## cubic C (space group Fd-3m), Cr_C, 1 × 10²⁰ cm⁻³ defects in the -1 charge state, 1 unpaired electron each, excluding scattering by free carriers
r2SCAN + T-matrix and Boltzmann transport results
remark: this method missed its lab check on dopants that give free carriers; leaves out scattering by the defect's spin or reorientation; rough, as its electronic state depends on the k-points
κ_ph at 300 K for a 20 nm phonon-boundary scattering length: 61.6 W/mK
κ_ph at 300 K for a 100 nm phonon-boundary scattering length: 162 W/mK
κ_ph at 300 K for a 1000 nm phonon-boundary scattering length: 303 W/mK

## 4H-SiC, Ir_C, polytype 4H, site C(k), defect charge -1, Ir off-site after relaxation, scattering by free carriers excluded, direction-averaged
HSE06 (partly with r2SCAN force constants) + T-matrix and Boltzmann transport results
remark: the same calculation in r2SCAN missed its lab check on dopants that give free carriers; the defect's scattering is probably a little low; rough, as it's largely extrapolated to long waves; from a small supercell, whose images affect the defect strongly
phonon heat conductivity for 1 × 10²¹ defects per cubic centimeter at 300 K: 31.7 W/mK